Computed values

ordered Sn1.25Si0.75GeC in Cm, monoclinic | DFT-r2SCAN | average distance d_avg from Si to the 2 nearest atoms: 1.921 Å | average distance d_avg from Sn to the 2 nearest atoms: 2.259 Å
ordered BaLaSi0.5Ge1.5 in Cm, monoclinic | DFT-r2SCAN | average distance d_avg from Si to the 2 nearest atoms: 2.537 Å | average distance d_avg from Ge to the 2 nearest atoms: 2.592 Å